Crystal  Symmetry  Functional  Remark  ΔE$_{mix}$ vs. F$\bar{4}$3m GaSb and F$\bar{4}$3m GaAs [meV per atom]
CuAu-ordered Ga$_{2}$SbAs  #115  PBE0  doubtful: it includes the strain energy of another functional's geometry  33.57